Compound & System & Functional & Remark & Result \\
\hline
NH3 adsorbed on bare CoSi2(111), ending in a Si-Co-Si trilayer & coverage 0.91 per nm², intact & r²SCAN+rVV10 & - & deformation energy of the surface 0.06 eV; deformation energy of the adsorbate 0.02 eV; interaction energy of the deformed adsorbate and surface -1.27 eV; nonlocal dispersion term of the adsorption energy -0.16 eV; zero-point energy change on adsorption 0.13 eV; highest harmonic wavenumber of the adsorbate 3501 cm-1 \\
SiH$_3$Cl on an a-HfO$_2$ surface with an OH density of 6.7 nm⁻² & coverage 0.84 per nm², intact & r²SCAN+rVV10 & one small patch, and a learned potential made the glass; at best metastable, as a reacted form is lower in r2SCAN+rVV10 & deformation energy of the surface 0.61 eV; deformation energy of the adsorbate 1.31 eV; interaction energy of the deformed adsorbate and surface -2.58 eV; nonlocal dispersion term of the adsorption energy -0.38 eV; zero-point energy change on adsorption 0.10 eV; highest harmonic wavenumber of the adsorbate 2338 cm-1 \\
benzotriazole adsorbed on β-Si3N4(0001) with 6.0 NH2 and 6.0 NH per nm² & coverage 0.67 per nm², intact & r²SCAN+rVV10 & - & deformation energy of the surface 0.15 eV; deformation energy of the adsorbate 0.05 eV; interaction energy of the deformed adsorbate and surface -0.99 eV; nonlocal dispersion term of the adsorption energy -0.32 eV \\
pyridine adsorbed on TiN(111), with a full layer of NH in the places of the next N & coverage 1.08 per nm², intact & r²SCAN+rVV10 & an idealized termination & deformation energy of the surface 0.01 eV; deformation energy of the adsorbate 0.00 eV; interaction energy of the deformed adsorbate and surface -0.47 eV; nonlocal dispersion term of the adsorption energy -0.33 eV \\
CF$_2$ on Ge(100)-(2×1) where every dimer carries one OH on one atom and one H on the other, the OH always on the same side of the row & coverage 0.78 per nm², intact & r²SCAN+rVV10 & at best metastable, as a reacted form is lower in r2SCAN+rVV10 & deformation energy of the surface 0.04 eV; deformation energy of the adsorbate 0.00 eV; interaction energy of the deformed adsorbate and surface -0.51 eV; nonlocal dispersion term of the adsorption energy -0.13 eV; zero-point energy change on adsorption 0.04 eV; highest harmonic wavenumber of the adsorbate 1229 cm-1 \\
Me2S2 adsorbed on hydroxylated α-Al2O3(0001), with 15.3 bridging OH per nm² & coverage 0.73 per nm², intact & r²SCAN+rVV10 & - & deformation energy of the surface 0.03 eV; deformation energy of the adsorbate 0.01 eV; interaction energy of the deformed adsorbate and surface -0.62 eV; nonlocal dispersion term of the adsorption energy -0.29 eV \\
BF3 adsorbed on bare Si(100), with buckled dimers (p(2×2)) & coverage 0.85 per nm², intact & r²SCAN+rVV10 & at best metastable, as a reacted form is lower in r2SCAN+rVV10 & deformation energy of the surface 0.04 eV; deformation energy of the adsorbate 0.77 eV; interaction energy of the deformed adsorbate and surface -1.15 eV; nonlocal dispersion term of the adsorption energy -0.14 eV; zero-point energy change on adsorption -0.02 eV; highest harmonic wavenumber of the adsorbate 1280 cm-1 \\
hexafluoroacetylacetone (enol) adsorbed on bare α-quartz SiO2(0001), closed by siloxane bridges & coverage 0.70 per nm², intact & r²SCAN+rVV10 & - & deformation energy of the surface 0.01 eV; deformation energy of the adsorbate 0.02 eV; interaction energy of the deformed adsorbate and surface -0.60 eV; nonlocal dispersion term of the adsorption energy -0.41 eV \\
SiH2I2 adsorbed on bare anatase TiO2(101) & coverage 0.86 per nm², intact & r²SCAN+rVV10 & at best metastable, as a reacted form is lower in r2SCAN+rVV10 & deformation energy of the surface 0.05 eV; deformation energy of the adsorbate 0.01 eV; interaction energy of the deformed adsorbate and surface -0.95 eV; nonlocal dispersion term of the adsorption energy -0.43 eV; zero-point energy change on adsorption 0.01 eV; highest harmonic wavenumber of the adsorbate 2284 cm-1 \\
SiCl$_4$ adsorbed on diamond(100)-(2×1) with one H on each dimer atom & coverage 0.99 per nm², intact & r²SCAN+rVV10 & - & deformation energy of the surface 0.00 eV; deformation energy of the adsorbate 0.00 eV; interaction energy of the deformed adsorbate and surface -0.35 eV; nonlocal dispersion term of the adsorption energy -0.29 eV; zero-point energy change on adsorption 0.01 eV; highest harmonic wavenumber of the adsorbate 616 cm-1 \\
AlEt3 adsorbed on Si0.5Ge0.5(100), with OH on each dimer's Si and H on its Ge, on alternate sides of the row & coverage 0.82 per nm², intact & r²SCAN+rVV10 & one random arrangement of the alloy; at best metastable, as a reacted form is lower in r2SCAN+rVV10 & deformation energy of the surface 0.13 eV; deformation energy of the adsorbate 0.35 eV; interaction energy of the deformed adsorbate and surface -1.98 eV; nonlocal dispersion term of the adsorption energy -0.45 eV \\
GaMe3 adsorbed on bare Mo(110) & coverage 0.89 per nm², intact & r²SCAN+rVV10 & at best metastable, as a reacted form is lower in r2SCAN+rVV10 & deformation energy of the surface 0.20 eV; deformation energy of the adsorbate 0.64 eV; interaction energy of the deformed adsorbate and surface -2.83 eV; nonlocal dispersion term of the adsorption energy -0.59 eV \\
SiCl$_4$ over Ru(0001) partly covered by a (2×2) O adlayer of one-quarter monolayer in hcp threefold hollows & coverage 0.99 per nm², intact & r²SCAN+rVV10 & at best metastable, as a reacted form is lower in r2SCAN+rVV10 & deformation energy of the surface 0.02 eV; deformation energy of the adsorbate 0.05 eV; interaction energy of the deformed adsorbate and surface -0.86 eV; nonlocal dispersion term of the adsorption energy -0.49 eV; zero-point energy change on adsorption 0.01 eV; highest harmonic wavenumber of the adsorbate 623 cm-1 \\
TiCl$_4$ adsorbed on single-layer MoSe$_2$ without a substrate & coverage 0.66 per nm², intact & r²SCAN+rVV10 & - & deformation energy of the surface 0.00 eV; deformation energy of the adsorbate 0.00 eV; interaction energy of the deformed adsorbate and surface -0.42 eV; nonlocal dispersion term of the adsorption energy -0.32 eV; zero-point energy change on adsorption 0.01 eV; highest harmonic wavenumber of the adsorbate 499 cm-1 \\
PCl$_3$ adsorbed on Ir(111)-(2×2)-O with 0.25 ML O in fcc hollows & coverage 0.98 per nm², intact & r²SCAN+rVV10 & at best metastable, as a reacted form is lower in r2SCAN+rVV10 & deformation energy of the surface 0.32 eV; deformation energy of the adsorbate 0.01 eV; interaction energy of the deformed adsorbate and surface -2.66 eV; nonlocal dispersion term of the adsorption energy -0.57 eV; zero-point energy change on adsorption 0.05 eV; highest harmonic wavenumber of the adsorbate 528 cm-1 \\
HCOOH adsorbed on bare β-Ga2O3(010) & coverage 0.73 per nm², intact & r²SCAN+rVV10 & the surface is metastable, as it has a lower form; at best metastable, as a reacted form is lower in r2SCAN+rVV10; a bond of the surface opens & deformation energy of the surface 2.11 eV; deformation energy of the adsorbate 2.17 eV; interaction energy of the deformed adsorbate and surface -6.47 eV; nonlocal dispersion term of the adsorption energy -0.22 eV; zero-point energy change on adsorption 0.09 eV; highest harmonic wavenumber of the adsorbate 3029 cm-1 \\